isolated slab with 8 metal-atom layers built from bulk ferroelectric Pca21 HfO₂ in the (101) orientation, c as polar axis, N and F replacing O on the (+) and (−) surfaces respectively, 1 each per 36 Å² cell | PBEsol on r²SCAN+rVV10 geometries (remark: not checked against measurements; the bare film is only metastable) | energy change from the bare film (per pair of charges put on the faces, taking up HF and NH3 and giving off H2O, negative if favorable): -0.537 eV
isolated slab with 8 metal-atom layers built from bulk ferroelectric Pca21 ZrO₂ in the (101) orientation, polar c axis, coverage of 3 NH₃ per 37 Å² on each face | LDA on r²SCAN+rVV10 geometries (remark: not checked against measurements; includes the effect of the field from its faces' net charge; the bare film is only metastable; it may have no barrier to the lower form; only metastable) | reaction energy per NH₃ taken up by the bare film (negative if exothermic): -1.358 eV
antipolar Pbca Hf₀.₅Zr₀.₅O₂ (100) slab in vacuum (6 cation layers), indices defined for lattice constants 10.0, 5.2, 5.1 Å, hafnium and zirconium occupying alternate planes, double-sided adsorption with 2 HF per side in a 27 Å² cell | PBEsol on r²SCAN+rVV10 geometries (remark: not checked against measurements; the bare film is only metastable) | reaction energy per HF taken up by the bare film (negative if exothermic): -2.200 eV